Computed values

Re (rhenium) (P6₃/mmc), shear plane (0001), shear direction [11̄00], remaining stresses zero by r2SCAN (remark: in r2SCAN the structure is unstable, or nearly so, even before it's strained) => Re–Re distance for the most elongated Re–Re neighbor pair under 0% shear strain 2.740 Å, Re–Re distance for the most elongated Re–Re neighbor pair under 1.4% shear strain 2.759 Å, Re–Re distance for the most elongated Re–Re neighbor pair under 3.5% shear strain 2.788 Å, Re–Re distance for the most elongated Re–Re neighbor pair under 5.2% shear strain 2.873 Å, Re–Re distance for the most elongated Re–Re neighbor pair under 6.1% shear strain 2.902 Å, Re–Re distance for the most elongated Re–Re neighbor pair under 7% shear strain 2.930 Å